Computed values

[r²SCAN+rVV10] tetragonal CN3Nb2Ti2 (P4mm): mean atomic volume = 10.2 Å^3/atom